First-principles data

LiCoF4 in P2_1/c / r2SCAN+U / CB1–CB2 separation within the CBM spin channel: 0.00 eV / effective mass (holes): 30 m_e / hole DOS effective mass: 32 m_e / N_v at 300 K: 4.5e+21 cm^-3 / energy separation to the next valence band of the same spin: 0.00 eV